First-principles data

Within r2SCAN, Mg6CoFe17O31N [P1] is found to have a net magnetic moment μ of 1.04 Bohr magnetons per atom.
Within r2SCAN, In2O [Cmcm] is found to have a net magnetic moment μ of 0.00 Bohr magnetons per atom.
Within r²SCAN+rVV10, ZnBe$_4$Te$_5$ [No. 5] is found to have a net magnetic moment μ of 0.00 Bohr magnetons per atom.
Sr4CaO5 [I4/m] was studied in r2SCAN, where its net magnetic moment μ equals 0.00 Bohr magnetons per atom.
Within r2SCAN, Mg2Nb3W5 [R-3m] is found to have a net magnetic moment μ of 0.00 Bohr magnetons per atom.
K3CuSb2 [P21] was studied in r2SCAN, where its net magnetic moment μ equals 0.00 Bohr magnetons per atom.
Co$_2$Ni$_3$ [No. 139] was studied in r2SCAN, where its net magnetic moment μ equals 1.18 Bohr magnetons per atom.
MnFeGa$_2$ [No. 47] was studied in r2SCAN, where its net magnetic moment μ equals 0.00 Bohr magnetons per atom.